Calculated properties

We ran HSE06 on r2SCAN geometries on an H atom (neighbours Ga at 1.59 Å (which has 3 O); nearest O at 2.72 and 2.75 Å) at an O vacancy holding one H (charge -1; as H on metal; the missing O was bonded to 2 In, 1 Ga and 1 Zn; nearest metals Ga at 1.7 Å, Zn at 2.6 Å, In at 2.6 Å, In at 3.0 Å and Zn at 3.4 Å) in amorphous InGaZnO4 of low density (4.75 g/cm³) (remark: such values missed their lab check, which had only other elements; a learned potential made the glass; it may ionize in a larger cell; metals trap two of the electrons, and in HSE06 such forms are almost never as stable as charge +1; includes a lasting rearrangement of the glass) and found that its ²H quadrupole coupling constant C_Q is 0.071 MHz and its quadrupole asymmetry parameter η is 0.06.